Computed values

## tetragonal BAlN₂ (P-4m2)
PBEsol results
mean long-wavelength refractive index: 2.204
Δn (n_e − n_o): 0.004

## smithsonite (ZnCO3) (R-3c)
PBEsol results
mean long-wavelength refractive index: 1.867
Δn (n_e − n_o): -0.255
observed: refractive index 1.7, size of the birefringence 0.228 (smithsonite, at 589 nm)

## tetragonal YInN₂ (P-4m2)
PBEsol results
mean long-wavelength refractive index: 2.696

## trigonal HfSiC₂ (P3m1)
PBEsol results
mean long-wavelength refractive index: 3.462

## ScGa2AlN4 (P-4m2)
PBEsol results
mean long-wavelength refractive index: 2.443
Δn (n_e − n_o): 0.012

## tetragonal AlPS₄ (I-4)
PBEsol results
mean long-wavelength refractive index: 2.336
Δn (n_e − n_o): 0.037

## ScInGaN3 (P3m1)
PBEsol results
mean long-wavelength refractive index: 3.077

## trigonal CaMg₂As₂ (P-3m1), 1 GPa
PBEsol results
mean long-wavelength refractive index: 3.023

## trigonal Mg₃P₂ (P-3m1)
PBEsol results
mean long-wavelength refractive index: 3.050

## tetragonal ScAl₂N₃ (I-4m2)
PBEsol results
mean long-wavelength refractive index: 2.359
Δn (n_e − n_o): 0.033

## GaYN2 (P-4m2)
PBEsol results
mean long-wavelength refractive index: 2.680

## rhombohedral Ca₂AsI (R-3m)
PBEsol results
mean long-wavelength refractive index: 2.564